Calculated properties

According to HSEsol, CeHf₃O₈ (space group Pm3̄m, No. 221) (remark: doubtful: it includes the strain energy of another functional's geometry) has an energy of mixing from CeO2 and HfO2 in the Fm-3m structure of 48.00 meV/atom. According to MACE-MPA-0 (machine-learned potential), CeHfO4 (space group P4/mmm) (remark: doubtful: the cell and its end members may not have kept one structure) has an energy of mixing from CeO2 and HfO2 in the Fm-3m structure of 51.70 meV/atom.